Calculated properties

LuSc3Mn4Si4 [Pm] by r2SCAN meta-GGA => density 5.26 g/cm3, formation energy ΔE_cp relative to the most competing phases 2 meV atom⁻¹, cohesive energy 4.67 eV atom⁻¹, total density of states (TDOS) at E_F 0.61 per eV per atom